DFT results

Y2Sc4Ge3O2 [I4/mmm], Si substituting for Ge (9-fold site), 16.7% Si; TASK; density of states within about 0.4 eV of the Fermi level 0.460 states/eV per atom